HSE run on CdAg2GeS2Te2 in C2 finished: maximum phonon frequency at Γ (simulation cell) = 359.7 cm^-1
HSEsol run on Au3La3SbP2H3 in R3 finished: maximum phonon frequency at Γ (simulation cell) = 1253 cm^-1